Formula, Case, Theory, Remark, Result
"methylated a-SiO2 representing SiOCH, with surface densities of 2.8 nm⁻² for Si-CH3 and 1.4 nm⁻² for OH", "reaction O-H* + Si(nPr)(OMe)3 → O-Si(nPr)(OMe)2* + MeOH (Si(nPr)(OMe)3 = trimethoxy(propyl)silane), cell footprint 1.45 nm², gas pressure set to 10 Pa", transition-state theory on ωB97M-V//r2SCAN+rVV10, r2SCAN+rVV10 missed its lab check on sticking probabilities; one patch of a glass that a learned potential made; the saddle covers only part of the step; the slab may have a lower form, Arrhenius Ea of the reaction from the adsorbed state at 250 °C 1.17 eV; log10 of the rate constant from the adsorbed state in s⁻¹ at 250 °C -0.6; common logarithm of the rate coefficient for the reverse process (per second) at 250 °C -1.9; lg of the reactive collision probability at the surface at 250 °C -11.1
non-crystalline HfO2 with 6.7 surface OH groups per square nanometer, "reaction [C5H7O2]* + HfCp2Me2 → Me* + [C5H7O2]Hf(C5H5)2Me* (HfCp2Me2 = bis(cyclopentadienyl)dimethylhafnium) at a full inhibitor layer of acetylacetone (enol) (bound by Hacac + OH* → C5H7O2* + H2O; 3.3 per nm²), cell footprint 1.19 nm², gas pressure set to 10 Pa", transition-state theory on ωB97M-V//r2SCAN+rVV10, not checked against measurements; a higher saddle may lie on the way; an unconfirmed saddle; one patch of a glass that a learned potential made; with estimated vibrations, "Arrhenius Ea of the reaction from the adsorbed state at 250 °C 1.75 eV; log10 of the rate constant from the adsorbed state in s⁻¹ at 250 °C -5.6; log10 of forward reaction events per site per second at 250 °C, disregarding the reverse reaction -13.1"
"Ru (0001), bare", "reaction NH3 → NH2* + H*, cell footprint 1.01 nm², gas pressure set to 10 Pa", transition-state theory on rev-vdW-DF2//r2SCAN+rVV10, this method missed its lab check on sticking probabilities, Arrhenius Ea of the reaction from the adsorbed state at 250 °C 1.03 eV; log10 of the rate constant from the adsorbed state in s⁻¹ at 250 °C 2.3; common logarithm of the rate coefficient for the reverse process (per second) at 250 °C 0.5; lg of the reactive collision probability at the surface at 250 °C -3.1
OH-covered wurtzite CoO(0001) (5.7 bridging OH/nm²) as a model for the native oxide on Co, "reaction O-H* + Hf(NMe2)4 → O-Hf(NMe2)3* + HNMe2 (Hf(NMe2)4 = tetrakis(dimethylamido)hafnium) at a full inhibitor layer of butanethiol (bound by BuSH + OH* → C4H9S* + H2O; 5.7 per nm²), less one molecule per cell,, cell footprint 1.40 nm², gas pressure set to 10 Pa", transition-state theory on r2SCAN+rVV10, "not checked against measurements; from a constrained structure, not a true saddle; with estimated vibrations", "Arrhenius Ea of the reaction from the adsorbed state at 250 °C 3.44 eV; lg(A/s⁻¹) for the forward reaction of the adsorbed reactant, T = 250 °C 9.9; log10 of the rate constant from the adsorbed state in s⁻¹ at 250 °C -23.2; lg of the reactive collision probability at the surface at 250 °C -37.9"
"TiN(111), with a full layer of O in the places of the next N, and H on one O in three, carrying the product of O-H* + RuCp2 → O-Ru(C5H5)* + CpH", "reaction Ru(C5H5)* + H2 → RuH* + CpH, cell footprint 0.93 nm², gas pressure set to 10 Pa", transition-state theory on r2SCAN+rVV10, not checked against measurements; a higher saddle may lie on the way; an unconfirmed saddle; its electronic state is in doubt; the saddle covers only an earlier part of the step; with estimated vibrations, "Arrhenius Ea of the reaction from the adsorbed state at 250 °C 1.99 eV; lg(A/s⁻¹) for the forward reaction of the adsorbed reactant, T = 250 °C 11.7; log10 of the rate constant from the adsorbed state in s⁻¹ at 250 °C -7.5; lg of the reactive collision probability at the surface at 250 °C -27.0"
bare W(110), "reaction Mo(cht)(CO)3 → C10H7MoO3* + H* (by C-H scission; Mo(cht)(CO)3 = tricarbonyl(cycloheptatriene)molybdenum) at a full inhibitor layer of bis(dimethylamino)dimethylsilane (bound by SiMe2(NMe2)2 → SiC4H12N* + C2H6N*; 1.3 per nm²), 1.48 nm² cell, gas at 10 Pa", transition-state theory on r2SCAN+rVV10, "not checked against measurements; from a constrained structure, not a true saddle; the inhibitors move aside, over an unknown barrier; the top may be a constrained point on the way into the layer; with estimated vibrations", "Arrhenius Ea of the reaction from the adsorbed state at 250 °C 1.13 eV; lg(A/s⁻¹) for the forward reaction of the adsorbed reactant, T = 250 °C 8.9; log10 of the rate constant from the adsorbed state in s⁻¹ at 250 °C -2.0; common logarithm of the rate coefficient for the reverse process (per second) at 250 °C -3.5; lg of the reactive collision probability at the surface at 250 °C -15.0"
"Co (0001), bare", "reaction [C4H7O]* + HfCl4 → Cl* + [C4H7O]HfCl3* at a full inhibitor layer of butanal (bound by butanal → C4H7O* + ½ H2; 6.1 per nm²), less one molecule per cell,, cell footprint 1.47 nm², gas pressure set to 10 Pa", transition-state theory on optB88-vdW//r2SCAN+rVV10, "not checked against measurements; from a constrained structure, not a true saddle; the reference layer relaxed to a lower form; the top may be a constrained point on the way into the layer; with estimated vibrations", "Arrhenius Ea of the reaction from the adsorbed state at 250 °C 0.78 eV; log10 of the rate constant from the adsorbed state in s⁻¹ at 250 °C 4.9; common logarithm of the rate coefficient for the reverse process (per second) at 250 °C -0.9; log10 of forward reaction events per site per second at 250 °C, disregarding the reverse reaction -5.5"
hydroxylated monoclinic ZrO2 (-111) surface with a bridging OH density of 4.5 nm⁻², "reaction O-H* + Ru(EtCp)2 → O-Ru(EtCp)* + EtCpH (Ru(EtCp)2 = bis(ethylcyclopentadienyl)ruthenium) at a full inhibitor layer of aniline (bound by aniline + OH* → C6H6N* + H2O; 2.3 per nm²), less one molecule per cell,, cell footprint 1.33 nm², gas pressure set to 10 Pa", transition-state theory on HSE06-D3(BJ)//r2SCAN+rVV10, not checked against measurements; an unconfirmed saddle; with estimated vibrations, Arrhenius Ea of the reaction from the adsorbed state at 250 °C 2.49 eV; log10 of the rate constant from the adsorbed state in s⁻¹ at 250 °C -11.5; common logarithm of the rate coefficient for the reverse process (per second) at 250 °C 9.1; lg of the reactive collision probability at the surface at 250 °C -16.9
"amorphous Si3N4, surface groups: 4.3 NH2/nm² + 4.3 NH/nm²", "reaction Ru(tmm)(CO)3 → Ru(tmm)(CO)2* + CO (Ru(tmm)(CO)3 = tricarbonyl(trimethylenemethane)ruthenium) at a full inhibitor layer of acetic acid (bound by AcOH + NH2* → C2H3O2* + NH3; 4.3 per nm²), less one molecule per cell,, cell footprint 1.16 nm², gas pressure set to 10 Pa", transition-state theory on HSE06-D3(BJ)//r2SCAN+rVV10, not checked against measurements; its edge-sharing tetrahedra may be unusually reactive; one patch of a glass that a learned potential made; the slab has a lower form; with estimated vibrations, Arrhenius Ea of the reaction from the adsorbed state at 250 °C 1.76 eV; log10 of the rate constant from the adsorbed state in s⁻¹ at 250 °C -3.5; common logarithm of the rate coefficient for the reverse process (per second) at 250 °C 7.2; lg of the reactive collision probability at the surface at 250 °C -15.8
non-crystalline Al2O3 with 7.2 surface OH groups per square nanometer, "reaction [CH3S]* + MoCl5 → Cl* + [CH3S]MoCl4 at a full inhibitor layer of methanethiol (bound by MeSH + OH* → CH3S* + H2O; 4.5 per nm²), less one molecule per cell,, cell footprint 1.11 nm², gas pressure set to 10 Pa", transition-state theory on optB88-vdW//r2SCAN+rVV10, not checked against measurements; an unconfirmed saddle; one patch of a glass that a learned potential made; the slab has a lower form; with estimated vibrations, Arrhenius Ea of the reaction from the adsorbed state at 400 °C 0.43 eV; log10 of the rate constant from the adsorbed state in s⁻¹ at 400 °C 10.0; common logarithm of the rate coefficient for the reverse process (per second) at 400 °C 9.5; lg of the reactive collision probability at the surface at 400 °C 0.0
"OH-covered Cu2O(100) (5.6 bridging OH per nm²), a model for native Cu oxide", "reaction HfI4 → HfI3* + I* (with one of the surface's OH pulled off it and onto the Hf in the product's settled form), cell footprint 1.43 nm², gas pressure set to 10 Pa", transition-state theory on HSE06-D3(BJ)//r2SCAN+rVV10, r2SCAN+rVV10 missed its lab check on sticking probabilities; a lower path may exist; includes a rearrangement of the surface; the saddle covers only part of the step, Arrhenius Ea of the reaction from the adsorbed state at 250 °C 0.39 eV; log10 of the rate constant from the adsorbed state in s⁻¹ at 250 °C 8.7
bare Cu(111), "reaction [C4H9S]* + HfCpCl3 → Cl* + [C4H9S]Hf(C5H5)Cl2 (HfCpCl3 = trichloro(cyclopentadienyl)hafnium) at a full inhibitor layer of butanethiol (bound by BuSH → C4H9S* + ½ H2; 6.1 per nm²), less one molecule per cell,, 1.48 nm² cell, gas at 10 Pa", transition-state theory on r2SCAN+rVV10, "not checked against measurements; from a constrained structure, not a true saddle; the top may be a constrained point on the way into the layer; with estimated vibrations", "Arrhenius Ea of the reaction from the adsorbed state at 250 °C 1.79 eV; lg(A/s⁻¹) for the forward reaction of the adsorbed reactant, T = 250 °C 12.7; log10 of the rate constant from the adsorbed state in s⁻¹ at 250 °C -4.5; lg of the reactive collision probability at the surface at 250 °C -17.8"
"AlN(0001), with NH2 on three in four of the top Al atoms and NH3 on the rest, carrying the product of N-H* + Ru(EtCp)2 → N-Ru(EtCp)* + EtCpH", "reaction Ru(EtCp)* + H2 → RuH* + EtCpH, cell footprint 1.00 nm², gas pressure set to 10 Pa", transition-state theory on r2SCAN+rVV10, not checked against measurements; a higher saddle may lie on the way; the polar slab has an unscreened field; the precursor's own reaction is doubtful; the reference surface relaxed to a lower form, "Arrhenius Ea of the reaction from the adsorbed state at 250 °C 1.37 eV; lg(A/s⁻¹) for the forward reaction of the adsorbed reactant, T = 250 °C 9.8; log10 of the rate constant from the adsorbed state in s⁻¹ at 250 °C -3.4; common logarithm of the rate coefficient for the reverse process (per second) at 250 °C 10.2; log10 of forward reaction events per site per second at 250 °C, disregarding the reverse reaction -10.8"